Calculated properties

formula & symmetry & method & result \\
\hline
PdPb2 & Fm-3m & GGA-PBE & density 10.89 g cm⁻³; formation energy with respect to competing phases 30 meV per atom; cohesive energy 3.37 eV atom⁻¹; DOS at E$_F$ 0.51 per eV per atom \\
Re$_3$Se$_4$Cl & P$\bar{1}$ & r²SCAN+rVV10 & density 8.49 g cm⁻³; cohesive energy 5.09 eV atom⁻¹ \\
Cs$_2$H(SH) & P4mm & r²SCAN+rVV10 & density 3.70 g cm⁻³; formation energy with respect to competing phases 103 meV per atom; cohesive energy 2.53 eV atom⁻¹ \\
Na$_2$GeS$_2$ & P2$_1$/m & r2SCAN meta-GGA & density 2.48 g cm⁻³; formation energy with respect to competing phases 47 meV per atom; cohesive energy 3.37 eV atom⁻¹ \\